DFT results

| crystal | symmetry | method | Bi 6s projected DOS at the Fermi level (states/eV per Bi atom) | Bi 6p projected DOS at the Fermi level (states/eV per Bi atom) | Re 5d projected DOS at the Fermi level (states/eV per Re atom) | O 2p projected DOS at the Fermi level (states/eV per O atom) |
|---|---|---|---|---|---|---|
| monoclinic BiRe2O6 | C2/c | r2SCAN | 0.003 | 0.074 | 0.80 | 0.088 |